{"compound": "IrNi₃Ge₂Si₂", "space_group": "Pm", "method": "PET-OMat-S (machine-learned potential)", "lowest optical phonon at the zone centre (negative if imaginary) [cm⁻¹]": 96.39}
{"compound": "BaYMn4P4", "space_group": "P4/mmm", "system": "at 3 GPa", "method": "r²SCAN", "volume [Å³ per atom]": 16.2}